{"formula": "Sb4Te3", "sg": "R-3m", "case": "-3% uniaxial strain along [11-20]", "xc": "N12", "mean atomic volume [Å³ per atom]": 32}
{"formula": "Sr2SnO4", "sg": "P42/ncm", "case": "+1% uniaxial strain along [001]", "xc": "BEEF-vdW", "mean atomic volume [Å³ per atom]": 16}
{"formula": "MgCdHg2Se4", "sg": "P3m1", "xc": "DFT (r2SCAN)", "mean atomic volume [Å³ per atom]": 29}
{"formula": "rhombohedral NbSn2S6", "sg": "R-3, No. 148", "xc": "r²SCAN+D3(BJ)", "mean atomic volume [Å³ per atom]": 23}
{"formula": "cubic Sc3TlO", "sg": "Pm-3m, No. 221", "xc": "MS1", "mean atomic volume [Å³ per atom]": 18}
{"formula": "orthorhombic Al2PAs", "sg": "Pmn21, No. 31", "case": "+2.4% uniaxial strain along [010]", "xc": "DFT (PBEsol)", "mean atomic volume [Å³ per atom]": 22}
{"formula": "Y5Pb2O12", "sg": "C2/m", "xc": "SevenNet-0 (machine-learned potential)", "mean atomic volume [Å³ per atom]": 15}
{"formula": "tetragonal Zr4NbC4", "sg": "I4/m, No. 87", "xc": "HSE12s", "mean atomic volume [Å³ per atom]": 14}